Simulation summary

| Formula | System | Method | Bader charge of the reacting Mg atom at the transition state [e] | Bader charge of the reacting Ga atom at the transition state [e] |
|---|---|---|---|---|
| GaP(110) clean surface | reaction Mg (adatom) + Ga (top layer) → Mg (top layer) + Ga (adatom) (an adatom's exchange into the top layer), 1.25 nm² slab cell | r2SCAN+rVV10 | 1.60 | 0.26 |